First-principles data

Within SCAN, orthorhombic NbW (Cmmm) is found to have a volume per atom of 16.5 Å^3/atom.
Within WC, tetragonal TaNbGa₆ (P4/mmm) is found to have a density of states within about 0.2 eV of the Fermi energy of 0.159 states/eV per atom.
Au3Ag2Cu2Al2 (P3m1) was studied in PBEsol, where its ρ equals 12.00 g/cm³, its mean nearest-neighbour distance equals 2.628 angstrom, its a-axis length equals 4.383 angstrom, its c equals 8.218 angstrom and its average of the 14 shortest interatomic distances from the Al site equals 2.890 angstrom.
Within optB88-vdW, trigonal Sn₂GeTe₃ (P3̄m1) (strained +1.2% in shear between [11̄00] and [0001]) is found to have a calculated band gap of 0.35 eV.
rhombohedral CrFeO₃ (R3c) ((0001)-plane biaxial strain: +1%) was studied in LDA+U, where its maximum site-projected spin moment equals 4.109 μB.
Within LDA, CuAu-ordered AlGaAs2 (P-4m2) is found to have a volume per atom of 22.6 Å^3/atom.
orthorhombic Cd₃Se₂Te (Cmc2₁) ((010)-plane biaxial strain: -2%) was studied in HSE06@PBE, where its calculated band gap equals 0.97 eV.
Within HSE06@PBE, a sheet of GeBiGaSe4 (on the lattice of GeBiSbSe4) is found to have an EA of 4.99 eV.
A 2D form of lead selenide (uniaxial strain εyy = -0.5%, y in-plane and ⊥ shortest lattice vector) was studied in LDA, where its EA equals 3.50 eV.
hexagonal boron nitride (P6̄m2) ((0001)-plane biaxial strain: -1%) was studied in r²SCAN+rVV10 (remark: doubtful), where its directional harmonic mean hole mass ⟨1/mh*⟩⁻¹ equals 0.918 m_e.
hexagonal LuZn₃PAs₂ (P6̄m2) (under uniaxial strain of +0.5% in the [0001] direction) was studied in PET-OMAD-S (machine-learned potential), where its strain energy equals 0.316 meV/atom and its longitudinal stress in uniaxial tension (+) or compression (−) equals 0.804 GPa.
tetragonal Na₄IrO₄ (I4/m) was studied in LAK, where its density of states within about 0.2 eV of the Fermi energy equals 0.578 states/eV per atom, its spin polarisation near the Fermi level equals -0.12 % and its maximum site-projected spin moment equals 0.850 μB.